tetragonal Pb₂HfNbO₆ (space group P4/mmm) by LDA (remark: doubtful) => density of states within about 0.2 eV of the Fermi level 0.406 states/eV per atom
tetragonal CrMnAl₂ (space group P4/mmm) by PBEsol+SOC => density of states within about 0.2 eV of the Fermi level 0.901 states/eV per atom, largest spin moment on one atom 2.324 μB, largest orbital moment on one atom, in size 0.024 μB